Simulation summary

r2SCAN run on Ti4MgN5(101) surface (space group C2/m) (remark: on (101), next to N and Ti) finished: r2SCAN H2(g) dissociative chemisorption barrier = 0.569 eV, r2SCAN H2* dissociation barrier = 0.66 eV, H2 dissociation TS energy (r2SCAN) = 0.57 eV, r2SCAN dissociative adsorption energy of H2 (adjacent fragments) = 0.34 eV